First-principles data

A two-dimensional structure of Sb2SeTe2 was studied in r2SCAN+D3(BJ) (remark: doubtful), where its ionisation energy equals 5.01 eV.
A two-dimensional structure of GaSe (bilayer, 0° twist, Se atop Se) was studied in PBE+D3(BJ), where its ionisation energy equals 5.60 eV.
Within PBE+D3(BJ), a two-dimensional structure of BiInSeTe2 (remark: doubtful) is found to have an ionisation energy of 5.44 eV.
A two-dimensional structure of BiSbSe3 (two monolayers stacked with a 180° twist, selenium above deeper-lying selenium) was studied in hybrid DFT (HSE06) (remark: doubtful), where its ionisation energy equals 5.72 eV.